Calculated properties

| crystal | case | functional | remark | Mo 3d5/2 core-level binding energy relative to EF (calibrated against one experimental peak) [eV] | Mo 3d5/2 binding energy shift relative to the substrate peak [eV] |
|---|---|---|---|---|---|
| Mo(110)-(2×1)-O (θ = 1/2, 3-fold hollow sites) | surface Mo atom (bonded to 2 O and 10 Mo, and to C of the adsorbate; 1.0 Å below the adsorbate-free surface's top heavy atom; one of 2 alike) beside intact adsorbed CoCp(CO)2, coverage 0.89 × 10¹⁴ cm⁻² | PBEsol ΔSCF on r2SCAN+rVV10 geometries | its lab check passed, but had no case like this | 228.18 | 0.29 |